Crystal; System; Functional; Remark; Result
amorphous Al2O3 with 7.2 OH/nm²; reaction SiHCl3 → SiHCl2* + Cl* (with one of the surface's OH pulled off it and onto the Si, so that the unit has no bond to the surface), slab cell with a surface area of 1.11 nm²; rev-vdW-DF2//r2SCAN+rVV10; "not checked against measurements; a product has no bond to the surface, and might desorb; one patch of a glass that a learned potential made; other bonds change too; the slab has a lower form"; reaction energy (from the separated reactants to the adsorbed products) -0.87 eV
native-oxide model for ruthenium consisting of a disordered RuO2 layer on Ru(0001) with 3.8 OH per square nanometre; "reaction [C4H10O3P]H* + Ru(EtCp)2 → [C4H10O3P]Ru(EtCp)* + EtCpH (Ru(EtCp)2 = bis(ethylcyclopentadienyl)ruthenium) at a full inhibitor layer of butylphosphonic acid (bound by BuPO3H2 + OH* → PC4H10O3* + H2O; 3.8 per nm²), slab cell with a surface area of 1.57 nm²"; r2SCAN+rVV10; "not checked against measurements; one patch of a glass that a learned potential made"; reaction energy (from the separated reactants to the separated products) 1.19 eV
hydroxylated (-111) surface of monoclinic HfO2 with terminal and bridging OH coverages of 2.3 and 2.3 nm⁻², respectively; "reaction O-H* + HfCl4 → O-HfCl3* + HCl at a full inhibitor layer of (dimethylamino)trimethylsilane (bound by SiMe3(NMe2) + H* → SiC3H9* + C2H7N; 3.1 per nm²), slab cell with a surface area of 1.31 nm²"; r2SCAN+rVV10; "not checked against measurements; other bonds change too"; reaction energy (from the separated reactants to the separated products) 0.53 eV
clean (0001) surface of ruthenium; "reaction HfCp(NMe2)3 → C11H22HfN3* + H* (by C-H scission; HfCp(NMe2)3 = (cyclopentadienyl)tris(dimethylamido)hafnium) at a full inhibitor layer of butyltrihydroxysilane (bound by Si(nBu)(OH)3 → SiC4H11O3* + ½ H2; 5.1 per nm²), less one molecule per cell,, slab cell with a surface area of 1.57 nm²"; rev-vdW-DF2//r2SCAN+rVV10; "not checked against measurements; a product has no bond to the surface, and might desorb; the reference layer relaxed to a lower form"; reaction energy (from the separated reactants to the adsorbed products) 0.76 eV